{"formula": "OH-terminated amorphous SiO2 (4.1 OH nm⁻²)", "case": "reaction Mo(CO)6 → Mo(CO)5* + CO at a full inhibitor layer of 1,2,4-triazole (bound by triazole + OH* → C2H2N3* + H2O; 3.4 per nm²), less one molecule per cell,, 1.45 nm² supercell, gas pressure 10 Pa", "xc": "transition-state theory on r2SCAN+rVV10", "remark": "not checked against measurements; one patch of a glass that a learned potential made; the slab has a lower form; with estimated vibrations", "log10(ν / s⁻¹) of the reaction out of the adsorbed state at 250 °C": 12.1, "log10 k_fwd (k_fwd in s⁻¹, adsorbed reactant) at 250 °C": -4.8}
{"formula": "cleavage of the Ge–H bond in the GeH(SiH3)F–H cluster model of SiGe by HF2⁻ in aqueous solution", "case": "associative pathway, 3 additional explicit waters, etchant concentration 1 mol/L", "xc": "DLPNO-CCSD(T)/CBS//B3LYP-D4 plus ωB97M-V/SMD solvation", "remark": "this method missed its lab check; no saddle was found, so a constrained structure stands in for it", "G_rel of the 1st TS (forming Ge–F bond, 25 °C, zero at separated reactants) [kJ mol⁻¹]": 30.3}
{"formula": "gas-phase dissociation InMe2(OiPr)⁺ → InMe2⁺ + OiPr", "xc": "ωB97M-V//ωB97X-D3(BJ)", "remark": "not checked against measurements", "energy of dissociation at 0 K [eV]": 1.17}
{"formula": "InGaZnO4", "sg": "P2/m", "case": "Sn_In-V_O associate, in the cation-ordered cell, at the In site with 6 O nearest neighbours (average bond 2.19 Å) and the O site with 3 In and 1 Zn nearest neighbours (average bond 2.12 Å), spin moment 1 μB for charge +2 and 0 μB for charge +1", "xc": "DD-r2SCAN", "remark": "one charge is never the lowest (negative U); the pair isn't bound at some charges; such values missed their lab check", "E_em for electron capture at q = +2 (vertical, if radiative) [eV]": 0.52, "E_opt (vertical), electron photoionization to the conduction band from charge +1 [eV]": 2.61, "vertical optical emission energy, defect to valence band, charge +1 before capture [eV]": 1.48, "E_abs for hole photoemission to the valence band from q = +2 (vertical) [eV]": 3.57}
{"formula": "4H-SiC", "case": "Au_i center, μ_tot(q = +2) = 1 μB, μ_tot(q = +1) = 0 μB, q = +1 in a metastable atomic configuration", "xc": "HISS + one-dimensional multiphonon theory with HSE06 coupling", "remark": "depends on where the coupling is taken; such values missed their lab check badly, and real capture can be far faster", "σ_p (direct multiphonon, 300 K, q = +1) [cm²]": 2.5e-18}
{"formula": "hydroxylated monoclinic ZrO2(-111), with 4.5 bridging OH per nm²", "case": "surface O atom (bonded to H and Zr, and to Si of the adsorbate; 0.5 Å above the adsorbate-free surface's top heavy atom) beside reacted SiH2Cl2 (split into SiH2 (on O) and 2 × Cl (on Zr)), coverage 0.75 per nm²", "xc": "r2SCAN ΔSCF on r2SCAN+rVV10 geometries", "remark": "its lab check passed, but had no case like this; other products may be lower", "O 1s core ionization energy (relative to the vacuum level of the surface with no adsorbate, calibrated using one experimental peak) [eV]": 537.59, "O 1s core-level shift with respect to the substrate line [eV]": 2.93, "initial-state term of ΔE_B(O 1s) relative to the substrate line [eV]": 1.45, "core-hole screening contribution to the O 1s BE shift relative to the substrate signal [eV]": 1.48}
{"formula": "dimerized Si(100) slab (2×1 reconstruction, one terminal H per dimer atom)", "case": "band of the symmetric C-H stretch of CH3 bonded to N (one mode per cell) at the reacting site after the step Si-H* + Hf(NEtMe)4 → Si-NEtMe* + HfH(NEtMe)3, 1.2 nm² surface cell", "xc": "DFT-PBEsol", "remark": "the product may have lower forms", "average length of the stretching bonds [Å]": 1.110}
{"formula": "initially bare Ru(0001), after adsorbing 4.0 N per nm²", "case": "0.76 nm² cell", "xc": "r2SCAN+rVV10", "remark": "from a provisional projection", "mean N-Ru ICOHP (added N bonded to 3 Ru, in an hcp hollow) [eV]": -5.02, "mean N-Ru bond order ICOBI (added N bonded to 3 Ru, in an hcp hollow)": 0.74}
{"formula": "a-Si3N4 with 4.3 NH2/nm² and 4.3 NH/nm²", "case": "reaction [C5H7O2]* + Ru(C6H6)(chd) → [C5H7O2]Ru(C6H6)* + chd (Ru(C6H6)(chd) = (benzene)(1,3-cyclohexadiene)ruthenium) at a full inhibitor layer of acetylacetone (enol) (bound by Hacac + NH2* → C5H7O2* + NH3; 3.4 per nm²), less one molecule per cell,, 1.16 nm² supercell, gas pressure 10 Pa", "xc": "transition-state theory on rev-vdW-DF2//r2SCAN+rVV10", "remark": "not checked against measurements; from a constrained structure, not a true saddle; its edge-sharing tetrahedra may be unusually reactive; one patch of a glass that a learned potential made; the slab has a lower form; the true top may be higher; with estimated vibrations", "k_B T² d ln k/dT for the reaction from the adsorbed state at 250 °C [eV]": 2.54, "log10 k_fwd (k_fwd in s⁻¹, adsorbed reactant) at 250 °C": -11.2, "decadic logarithm of the reaction probability per incident molecule at 250 °C": -24.9}
{"formula": "hydroxyl-terminated α-Al2O3(0001) at a bridging OH coverage of 15.3 nm⁻²", "case": "C atom (in C2H5Al; bonded to 2 H, C and Al) of the adsorbed product of the step O-H* + O-AlEt2* → (O)2AlEt* + C2H6 (earlier: AlEt3 monomer binds at O-H and loses Et as C2H6), coverage 0.73 × 10¹⁴ cm⁻²", "xc": "PBEsol ΔSCF on r2SCAN+rVV10 geometries", "remark": "its lab check passed, but had no case like this; the product may have lower forms", "C 1s core ionization energy (relative to the vacuum level of the surface with no adsorbate, calibrated using one experimental peak) [eV]": 288.23}
{"formula": "t-HfO2", "case": "C_Hf center", "xc": "hybrid DFT (HSE06)", "remark": "this charge state isn't settled", "r_min(C–O), charge state q = -2 [Å]": 1.34, "off-center displacement of C (charge state -2) [Å]": 0.68, "r_min(C–O), charge state q = -3 [Å]": 1.44, "off-center displacement of C (charge state -3) [Å]": 0.73}
{"formula": "indium zinc oxide (amorphous, 1 In per 5 Zn)", "case": "In atom (bonded to 5 O at 2.07 to 2.15 Å), defect-free quenched configuration #2", "xc": "HSE06 on r2SCAN geometries", "remark": "such values missed their lab check, which had only other elements; a learned potential made the glass", "¹¹⁵In nuclear quadrupole coupling constant (C_Q) [MHz]": 128}